Calculated properties

r2SCAN+rVV10 with HSE06 band edges predicts that the monoclinic Cu₂GeS₃(010)/cubic PoO₂(110) interface has a VBO (Cu₂GeS₃ − PoO₂) of 2.17 eV.

r2SCAN+rVV10 with HSE06 band edges predicts that the cubic NaCl(100)/c-BN(100) interface has a VBO (NaCl − BN) of -2.07 eV and a CBO (NaCl − BN) of -1.17 eV.

r2SCAN+rVV10 with HSE06 band edges gives R-3m CuGaO2(11-20) on Pnma CaH2(001) a VBO (CuGaO₂ − CaH₂) of 0.955 eV and a CBO (CuGaO₂ − CaH₂) of -0.734 eV.

r2SCAN+rVV10 with HSE06 band edges gives the cubic InAs(110)/tetragonal CuInSe₂(101) interface, fit 2 a VBO (InAs − CuInSe₂) of 0.160 eV and a CBO (InAs − CuInSe₂) of -0.291 eV.

r2SCAN+rVV10 with HSE06 band edges gives the ferroelectric orthorhombic HfO₂(110)/monoclinic Cu₂GeS₃(010) interface a VBO (HfO₂ − Cu₂GeS₃) of -3.22 eV and a CBO (HfO₂ − Cu₂GeS₃) of 1.59 eV.

r2SCAN+rVV10 with HSE06 band edges gives R3m InSe(0001) on Fm-3m Rb2TeCl6(111) a VBO (InSe − Rb₂TeCl₆) of 1.00 eV and a CBO (InSe − Rb₂TeCl₆) of -0.948 eV.

r2SCAN+rVV10 with HSE06 band edges predicts that the cubic C(100)/orthorhombic ScAlN₂(010) [wurtzite (10-10)] interface has a VBO (C − ScAlN₂) of 1.42 eV and a CBO (C − ScAlN₂) of 2.51 eV.

r2SCAN+rVV10 with HSE06 band edges predicts that the orthorhombic GeS(100)/tetragonal AgGaSe₂(110) interface has a VBO (GeS − AgGaSe₂) of 0.582 eV and a CBO (GeS − AgGaSe₂) of 0.882 eV.

r2SCAN+rVV10 with HSE06 band edges predicts that the cuprite Cu₂O(111)/cubic MgAl₂O₄(111) interface, fit 2 has a VBO (Cu₂O − MgAl₂O₄) of 2.22 eV and a CBO (Cu₂O − MgAl₂O₄) of -3.10 eV.

r2SCAN+rVV10 with HSE06 band edges gives the cubic PbS(100)/hexagonal NaO(10-10) interface a VBO (PbS − NaO) of 1.71 eV and a CBO (PbS − NaO) of -1.83 eV.

r2SCAN+rVV10 with HSE06 band edges predicts that the tetragonal Zr₃GeO₈(001)/monoclinic HfZrO₄(001) [ferroelectric hafnia (100)] interface has a VBO (Zr₃GeO₈ − HfZrO₄) of -0.222 eV and a CBO (Zr₃GeO₈ − HfZrO₄) of -0.226 eV.

r2SCAN+rVV10 with HSE06 band edges predicts that P63mc InN(0001)A on P-3m1 SnS2(0001) has a VBO (InN − SnS₂) of 0.313 eV and a CBO (InN − SnS₂) of -1.29 eV.

r2SCAN+rVV10 with HSE06 band edges gives the trigonal CaMg₂As₂(0001)/tetragonal CuGaS₂(110) interface a VBO (CaMg₂As₂ − CuGaS₂) of 0.189 eV and a CBO (CaMg₂As₂ − CuGaS₂) of -0.152 eV.

r2SCAN+rVV10 with HSE06 band edges gives Ima2 Sr2In2O5(100) on R3m BaTiO3(11-20) a VBO (Sr₂In₂O₅ − BaTiO₃) of 1.08 eV and a CBO (Sr₂In₂O₅ − BaTiO₃) of -0.290 eV.

r2SCAN+rVV10 with HSE06 band edges predicts that the tetragonal AgLaOS(001)/hexagonal LaSeF(10-10) interface has a VBO (AgLaOS − LaSeF) of 0.908 eV and a CBO (AgLaOS − LaSeF) of 0.854 eV.

r2SCAN+rVV10 with HSE06 band edges gives the trigonal MgO₂H₂(0001)/hexagonal GaS(0001) interface a VBO (MgO₂H₂ − GaS) of 0.479 eV and a CBO (MgO₂H₂ − GaS) of 4.74 eV.